CeAsSb [#129] was studied in DFT (PBEsol), where its volume per atom equals 24 A^3/atom.
Within r2SCAN meta-GGA, Y3P2Bi [P-3m1] is found to have a calculated bandgap of 0.0 eV.
Ni5U [#216] ((111)-plane biaxial strain: +4.5%, cell clamped out of plane) was studied in r2SCAN meta-GGA, where its min. optical phonon freq. at Γ (imag. as negative) equals 78.04 cm-1.
CoTaSi [#63] was studied in DFT (PBEsol), where its K_0 equals 250 GPa.
Cu3AsS3Se [Ama2] was studied in r2SCAN meta-GGA, where its calculated density equals 4.840 g/cm³, its mean NN distance equals 2.278 Å, its unit-cell parameter a equals 7.504 Å, its cell parameter along the b axis equals 7.580 Å and its cell parameter along the c axis equals 10.63 Å.
Within TPSSh, TiCs2ClBr5 [#107] (keeping the Cs2HfClBr5 lattice) is found to have a calculated minimum vertical band gap of 2.538 eV.
Within HSE06 hybrid DFT, MgCd3Se4 [C2/m] (+2% uniaxial strain along [100]) is found to have a calculated minimum vertical band gap of 0.864 eV, a ΔE vs. the undeformed cell of 2.245 meV atom⁻¹ and an axial stress under uniaxial loading (tensile positive) of 1.734 GPa.
Within DFT (PBEsol), Pd2TiZrSi2 [#115] (P-4m2-ordered, unlike-pair fraction 33%) is found to have a volume per atom of 18 A^3/atom.
Pb2Cd2S3Se [R3m] was studied in r2SCAN meta-GGA (remark: doubtful: it includes the strain energy of another functional's geometry), where its E_form equals -0.7 eV atom⁻¹.
AuNiCr2 [#123] (+2.4% [110] uniaxial strain) was studied in DFT (PBEsol), where its unit-cell parameter a equals 3.661 Å, its cell parameter along the c axis equals 3.875 Å, its calculated density equals 11.50 g/cm³, its mean NN distance equals 2.557 Å, its shortest Cr nearest-neighbour distance equals 2.557 Å and its maximum first-shell bond length around chromium equals 2.665 Å.
Ni5Li [#189] was studied in RPA@PBEsol (remark: doubtful: it includes the strain energy of another functional's geometry), where its E_form equals 0.0 eV atom⁻¹.
PtNiSe2 [#58] was studied in DFT-LDA, where its N(E) within ~0.2 eV of E_F equals 0.601 states/eV per atom.